First-principles data

Calculations on Zn at the (10-13)[1-210] symmetric tilt grain boundary in hcp Ru (1.5 solute atoms per nm²) with PBEsol (remark: the same calculation in r2SCAN missed its lab check) yield a segregation energy at the most stable site, relative to the most stable site in bulk Ru (negative = bound) of -0.67 eV.